Computed values

compound; symmetry; system; theory; remark; result; experimental value
Fe2O3; R-3c; -3% biaxial strain in the (0001) plane; r2SCAN meta-GGA; -; "D(E) averaged from about 0.2 eV below to about 0.2 eV above EF 0.308 states/eV per atom; spin polarization P close to the Fermi level -99.99 %; largest atomic spin magnetic moment 0.956 Bohr magnetons"; unstrained Fe2O3 (α, R-3c): ordered moment 4.9 μB (for Fe)
TaPdGe; P4/nmm; -; r2SCAN+rVV10; -; D(E) averaged from about 0.2 eV below to about 0.2 eV above EF 0.639 states/eV per atom; -
BaSrRu2O6; Imm2; biaxially strained by -1.6% in the (001) plane; DFT (PBE); -; "D(E) averaged from about 0.2 eV below to about 0.2 eV above EF 0.397 states/eV per atom; spin polarization P close to the Fermi level -36.19 %; largest atomic spin magnetic moment 1.318 Bohr magnetons; strain energy 6.211 meV per atom; average in-plane normal stress (+ tensile, − compressive) -4.681 GPa"; -
rock-salt lanthanum phosphide; -; -; DFT (PBE); doubtful; D(E) averaged from about 0.2 eV below to about 0.2 eV above EF 0.104 states/eV per atom; -
TaVCo6; P-6m2; pressure: 8 GPa; DFT (PBEsol); -; D(E) averaged from about 0.2 eV below to about 0.2 eV above EF 0.884 states/eV per atom; -
ordered Ga0.5Al0.5; C2/m; -; DFT (PBEsol); doubtful: the k-mesh, or the interpolation on it, may be too coarse; D(E) averaged from about 0.2 eV below to about 0.2 eV above EF 0.387 states/eV per atom; -
Hf3MoN2; Amm2; +1.2% uniaxial strain along [001]; DFT (PBE); -; "D(E) averaged from about 0.2 eV below to about 0.2 eV above EF 0.506 states/eV per atom; strain energy 2.061 meV per atom; uniaxial stress (+ tensile, − compressive) 4.004 GPa"; -
NbMo; Cmmm; -; r2SCAN meta-GGA; -; D(E) averaged from about 0.2 eV below to about 0.2 eV above EF 0.653 states/eV per atom; -